Calculations on InS (indium monosulfide) [P6_3/mmc, No. 194] with r2SCAN+rVV10 yield an rms atomic displacement of indium per Cartesian direction at 298 K of 0.117 Å and an rms atomic displacement of sulfur per Cartesian direction at 298 K of 0.114 Å.
With r²SCAN, we obtain for RbEu(SO4)2 [C2/c, No. 15] an rms atomic displacement of rubidium per Cartesian direction at 298 K of 0.147 Å, an rms atomic displacement of europium per Cartesian direction at 298 K of 0.103 Å, an rms atomic displacement of sulfur per Cartesian direction at 298 K of 0.100 Å and an rms atomic displacement of oxygen per Cartesian direction at 298 K of 0.122 Å.